N-incorporated SiO2 on the polar surfaces of 4H-SiC, O vacancy (charge 0; 3.9 Å into the amorphous SiO2 from the interface at the Si face (0001) of 4H-SiC; nearest its centre are Si at 1.5 Å, Si at 1.6 Å and O at 2.5 Å) in a stack; PBEsol on HSE06 geometries (remark: atoms' shifts narrowly missed their lab check; one small model of the interface); initial-state Si 2p binding-energy shift caused by the defect (one atom 1.5 Å from the defect's centre): -0.07 eV; initial-state Si 2p binding-energy shift caused by the defect (one atom 1.6 Å from the defect's centre): 0.00 eV; initial-state O 1s binding-energy shift caused by the defect (one atom 2.5 Å from the defect's centre): 0.04 eV; initial-state O 1s binding-energy shift caused by the defect (one atom 2.6 Å from the defect's centre, the lower in value of 2 sorts there): -0.06 eV; initial-state O 1s binding-energy shift caused by the defect (mean over 2 atoms 2.6 Å from the defect's centre, the higher in value of 2 sorts there): 0.05 eV; initial-state O 1s binding-energy shift caused by the defect (one atom 2.7 Å from the defect's centre): 0.00 eV